At the r²SCAN level, strontium orthogermanate (Sr₂GeO₄) [I4/mmm] (without spin polarization) shows a calculated density of 5.70 g/cm3 and an atomization energy per atom of 5.36 eV atom⁻¹.

At the r²SCAN level, LaHfSbO₆ [P312] shows a calculated density of 6.84 g/cm3, a ΔE vs. competing phases of 37 meV/atom and an atomization energy per atom of 6.27 eV atom⁻¹.